DFT results

We ran MACE-MPA-0+D3(BJ) (machine-learned potential) on monoclinic La<sub>3</sub>GaAl<sub>4</sub>O<sub>12</sub> (Cm) and found that its G<sub>H</sub> is 52.46 GPa, its modulus of elasticity (Hill average) is 136.2 GPa, its max. Γ phonon freq. (computed cell) is 770.0 cm⁻¹, its Poisson's ratio (Hill) is 0.298, its longitudinal wave velocity of the polycrystalline aggregate is 6.079 km s⁻¹ and its transverse wave speed c<sub>T</sub> in a polycrystalline solid is 3.260 km s⁻¹.

We ran hybrid DFT (HSE06) on the (001) orthorhombic TiV<sub>5</sub>W<sub>6</sub> surface (Immm) (13.0 Å thick) and found that its computed bandgap is 0.00 eV.

We ran PET-OMat-S (machine-learned potential) on the (110) tetragonal FeCo<sub>4</sub>Ga<sub>5</sub> surface (P4/mmm) (8.0 Å thick) and found that its surface energy is 1.29 J m-2.

When cubic MgTl<sub>2</sub>MnF<sub>6</sub> (Fm-3m) is calculated with DFT (PBEsol), the largest single-site spin moment (m<sub>max</sub>) is 4.362 Bohr magnetons.

We ran DFT (r2SCAN) on a neutral Ir-site vacancy (VIr) (site 3 of 3) in tetragonal MoIr<sub>5</sub>Al<sub>4</sub> (P4/mmm) (40 atoms/cell) and found that its average outward displacement of the defect's nearest neighbors is -0.040 Å and its maximum displacement of a host atom from its unrelaxed position is 0.128 Å.

We ran hybrid DFT (HSE06) on F replacing N (FN) (site 2 of 2) in hexagonal Ta<sub>5</sub>CN<sub>4</sub> (P-6m2) (1 out of 16) and found that its substitution energy E<sub>sub</sub> is 2.20 eV.

We ran DFT (r2SCAN) on Bi replacing Se (BiSe) (next to 3 Ga) in a sheet of GaAlSe<sub>2</sub> (5.56% Bi doping) (remark: doubtful) and found that its work function Φ is 5.16 eV.

We ran DFT-LDA on the (100) surface of CaY2O2 (I4/mmm) (7.8 Å film) and found that its work function Φ is 2.78 eV.

We ran PBEsol+U+D3(BJ) on the (100) surface of Li5CuO4 (P-1) (9.9 Å film) and found that its valence band maximum below the vacuum level is 4.44 eV.

We ran BEEF-vdW on the (11-20) surface of CaLaAsSe (R3m) (10.7 Å film) and found that its electron affinity is 3.30 eV.

When the (101) tetragonal Zr<sub>4</sub>RuRh surface (P4/mmm) (6.2 Å thick) is calculated with DFT (r2SCAN), the computed bandgap is 0.00 eV.

We ran DFT (PBEsol) on the (001) orthorhombic Fe<sub>2</sub>Ir surface (Cmcm) (6.0 Å thick) (remark: not the ground state; doubtful) and found that its surface energy is 2.76 J m-2.

When Pb2CdSTe2 (P-3m1) is calculated with PET-MAD-S 1.6 (machine-learned potential), the V/N is 29.9 A^3/atom.

When Ba3BiO (Pm-3m) is calculated with DFT (PBEsol) (remark: doubtful), the mean density of states in a window of roughly ±0.4 eV centred on E<sub>F</sub> is 0.597 states/eV per atom.

When the (001) orthorhombic ZrNiSi<sub>2</sub> surface (Cmcm) (9.6 Å thick) is calculated with hybrid DFT (HSE06), the mean density of states in a window of roughly ±0.2 eV centred on E<sub>F</sub> is 0.320 states/eV per atom.

We ran DFT (PBEsol) on orthorhombic Ba<sub>2</sub>SrAg (Pnma) and found that its lowest zone-center optical phonon frequency (negative if imaginary) is 21.68 cm⁻¹.

When the (100) orthorhombic Ti<sub>5</sub>Pd surface (Cmmm) (4.4 Å thick) is calculated with SG4 (remark: doubtful: it includes the strain energy of another functional's geometry), the surface energy is 1.98 J m-2.

When the (100) monoclinic Co<sub>2</sub>Ge<sub>3</sub>O<sub>8</sub> surface (C2/m) (9.5 Å thick) is calculated with PET-OMat-S (machine-learned potential), the surface energy is 0.47 J m-2.

We ran DFT (r2SCAN) on the (110) tetragonal AuZn<sub>4</sub>Ga surface (P4/mmm) (4.8 Å thick) (remark: doubtful) and found that its work function Φ is 4.46 eV.

When a neutral Ag-site vacancy (VAg) (12-fold site) in tetragonal MgAg<sub>5</sub>Zn (P4/mmm) (relative to the pure elements, supercell of 28 atoms) is calculated with hybrid DFT (HSE06) (remark: doubtful: it includes the strain energy of another functional's geometry), the defect formation energy is 0.83 eV.

When monoclinic Cu<sub>2</sub>HfS<sub>2</sub>Se (C2/m) is calculated with hybrid DFT (HSE06), the minimum distance between any two atoms is 2.284 Å.

We ran DFT (r2SCAN) on LaPt2Zn2 (P2/m) and found that its lattice constant a is 4.147 Å, its b-axis lattice constant is 4.166 Å and its unit-cell parameter c is 5.668 Å.

When As replacing P (AsP) (next to 3 Ru and 6 Zr) in trigonal ZrRuP (P31m) (1 out of 9) is calculated with AM05 (remark: doubtful: the average over energy may be far from the value at the Fermi level itself, and can even change the other way), the mean density of states in a window of roughly ±0.4 eV centred on E<sub>F</sub> is 0.525 states/eV per atom.

When a sheet of AuInTe2 (Pccm) (4 layers) is calculated with rVV10, the electron affinity is 4.80 eV.

When ordered Mo0.5W0.5PO4F (P-1) is calculated with DFT (r2SCAN) (remark: doubtful: it includes the strain energy of another functional's geometry), the formation energy from the elements is -2.31 eV atom⁻¹.

When orthorhombic Mn<sub>2</sub>AlGaGe<sub>2</sub> (Imma) is calculated with DFT (r2SCAN), the mean density of states in a window of roughly ±0.4 eV centred on E<sub>F</sub> is 0.382 states/eV per atom, the spin polarisation in the vicinity of the Fermi level is 28.79 %, the G<sub>H</sub> is 67.72 GPa, the modulus of elasticity (Hill average) is 164.3 GPa, the largest single-site spin moment (m<sub>max</sub>) is 2.691 Bohr magnetons and the ΔE<sub>mix</sub> vs. P4/nmm MnGaGe and P4/nmm MnAlGe is 7.226 meV atom⁻¹.

When orthorhombic PtSnTe (Pca2<sub>1</sub>) is calculated with HSEsol, the computed bandgap is 0.16 eV.

When tetragonal Ba<sub>5</sub>AgZn<sub>4</sub> (P4/mmm) is calculated with DFT (r2SCAN), the lattice constant a is 4.087 Å, the unit-cell parameter c is 20.35 Å, the mass density is 5.157 g cm⁻³, the average nearest-neighbour interatomic distance is 3.530 Å and the minimum distance between any two atoms is 3.524 Å.

We ran SOGGA11 on a neutral Rh-on-Mg antisite (RhMg) in rhombohedral MgRh<sub>4</sub>Zn<sub>3</sub> (R-3m) (relative to the pure elements, supercell of 32 atoms) (remark: doubtful: it includes the strain energy of another functional's geometry) and found that its defect formation energy is 1.30 eV.

When Hf replacing Zr (HfZr) (next to 6 N) in orthorhombic Zr<sub>3</sub>Ti<sub>3</sub>C<sub>2</sub>N<sub>4</sub> (Pmm2) (16.7% Hf doping) is calculated with DFT (PBEsol), the mean density of states in a window of roughly ±0.4 eV centred on E<sub>F</sub> is 0.331 states/eV per atom.

When tetragonal Cu<sub>3</sub>InSe<sub>4</sub> (I-42m) is calculated with r²SCAN+D4 (remark: doubtful: it includes the strain energy of another functional's geometry), the formation energy from the elements is -0.37 eV atom⁻¹.

When the (001) tetragonal TaPd<sub>2</sub> surface (I4/mmm) (16.7 Å thick) is calculated with DFT (r2SCAN), the work function Φ is 5.11 eV.